With PBEsol, we obtain for ordered In0.5Ga0.5N [P-4m2] ((110) in-plane biaxial strain of -1%) a V/N of 13.2 A^3/atom.
With PBEsol, we obtain for ordered Sc0.75Al0.25N [I4/mmm] ((001) in-plane biaxial strain of +1%) a V/N of 10.7 A^3/atom.